NaBiSeTe [R3m] | PBEsol (remark: without LO-TO splitting) | highest optical phonon frequency at Γ 159 cm⁻¹
AlNbO4 [I-4m2], started as Imm2 | HSE06 | calculated minimum direct energy gap 3.246 eV | total energy with respect to the I-4m2 structure 0.00 meV per atom
Ge2Ru [C2/m], at 20 GPa | MGGAC | calculated E_gap 0.00 eV
MgNaO2Rb [C2/c], at 5 GPa | MACE-MPA-0 (machine-learned potential) | atomic volume 15.2 Å^3/atom
AlCV2 MAX phase [P63/mmc], -1% biaxial strain in the (10-10) plane | optPBE-vdW | mean density of states in a window of roughly ±0.2 eV centred on EF 0.583 states/eV per atom | total energy per atom referenced to zero strain 2.884 meV per atom | ⟨σ∥⟩ (tension positive) -3.807 GPa
Rh2Ni2Mg3In [Fmmm], -3% biaxial strain in the (100) plane | r²SCAN | calculated E_gap 0.00 eV
KZnSH [R-3m] | MS0 | calculated minimum direct energy gap 3.172 eV
OPTiY [P4/nmm] | r²SCAN | atomic volume 16.7 Å^3/atom
CuMgZr [P4/nmm] | r²SCAN | c-axis resistivity scaling figure of merit (ρ0λ) 19.09 10⁻¹⁶ Ω m²
LuO4Ta [Cmc21] | OFR2 (remark: doubtful: it includes the strain energy of another functional's geometry) | E_form -3.23 eV per atom
InN3ScY [P3m1], -3% biaxial strain in the (0001) plane, other dimensions held | DD-RSH-CAM | calculated minimum direct energy gap 3.077 eV
CuSbSn [P3m1] | PBEsol | D_calc 7.600 g/cm³ | average distance from each atom to its closest neighbor 2.612 Å | lattice constant a 4.004 Å | length of lattice vector c 4.785 Å | ⟨dNN⟩ (Cu site, 6-fold coordination) 2.625 Å
CdZn4SeTe4 [R3m] | PBEsol | bulk modulus B0 50 GPa
RhCu5 [Cmmm], +3.6% shear strain between [100] and [001] | HSE06 | calculated E_gap 0.00 eV
AgAlHg2S2Se2 [Cm] | HISS | atomic volume 25.2 Å^3/atom
LuCoIrGe2 [I-4m2], +0.75% biaxial strain in the (001) plane | r2SCAN+SOC | mean density of states in a window of roughly ±0.2 eV centred on EF 0.378 states/eV per atom | total energy per atom referenced to zero strain 1.562 meV per atom | ⟨σ∥⟩ (tension positive) 1.969 GPa
TiNiPt5 [P4/mmm] | BEEF-vdW | mean density of states in a window of roughly ±0.2 eV centred on EF 1.438 states/eV per atom | spin polarization P close to the Fermi level -24.54 % | highest spin moment of any atom 0.717 Bohr magnetons
BaGe2YZn2 [P-3m1] | M06-SX | mean density of states in a window of roughly ±0.2 eV centred on EF 0.461 states/eV per atom
AgO4VZn [I-4], +1.6% biaxial strain in the (100) plane, other dimensions held | HSE06 | calculated minimum direct energy gap 4.223 eV | total energy per atom referenced to zero strain 3.162 meV per atom | ⟨σ∥⟩ (tension positive) 1.972 GPa
GaO4Sb [F-43m] | WC | atomic volume 25.8 Å^3/atom
B4P3Sb [Amm2], -0.75% uniaxial strain along [100] | HSE06 | calculated E_gap 0.94 eV
B3N2P [C222], at 3 GPa | r²SCAN | atomic volume 7.7 Å^3/atom
La3Li4LuO4 [I4mm], on the lattice of La3LuAg4O4 | r²SCAN | average distance from each atom to its closest neighbor 2.458 Å | ⟨dNN⟩ (Li site, 5-fold coordination) 2.966 Å
Al3Y2Zn [P3m1] | HSE06 (remark: doubtful: it includes the strain energy of another functional's geometry) | E_form -0.56 eV per atom